Calculated properties

Calculations on AlYO3 in P2_1/m with MACE-MPA-0 (machine-learned potential) yield a lowest zone-centre optic mode frequency (negative when imaginary) of -275.5 cm^-1.
Calculations on NiGaSb in R-3m with SCAN+rVV10 yield an electronic density of states near the Fermi level (within about 0.2 eV) of 0.389 states/eV per atom.
With HISS, we obtain for CrZnAl2 in I-4m2 (remark: doubtful: a missing or small moment may come from starting with too little spin, or none) a lowest zone-centre optic mode frequency (negative when imaginary) of 196.9 cm^-1.
With r2SCAN+rVV10, we obtain for Na2MnSnS4 in I-4 (+3% biaxial strain in the (001) plane) (remark: doubtful: it relaxed to a cell whose proportions differ from the given one's by over 8%) a V/N of 24.3 Å³ per atom.